First-principles data

## ScCo$_3$C [Pm$\bar{3}$m], lattice parameters set to ScRh$_3$C values
GAM results
magnetization M: 0.75 μB/atom

## wolframite-type NiMoO4 [P2/c], -2% biaxial strain in the (001) plane
HSE06 results
remark: not the ground state
magnetization M: 0.33 μB/atom